Calculated properties

| formula | space group | functional | remark | energy of mixing from MnSe2 and VSe2 in the P-3m1 structure [meV/atom] |
|---|---|---|---|---|
| Mn₃VSe₈ | P-3m1, no. 164 | vdW-DF-cx | doubtful: it includes the strain energy of another functional's geometry | 12.87 |